Calculated properties

Formula, Theory, Nearest-neighbor Fe distance at the lowest-energy site [Å], had at the global-minimum site (zero at the clean surface's outermost atom) [Å], net Bader charge at the lowest-energy adsorption site [e], Absolute Hirshfeld spin moment of the adatom at its most stable site [μ_B]
isolated W adatom on Fe(100), RPBE, 2.38, 1.30, -0.03, 1.24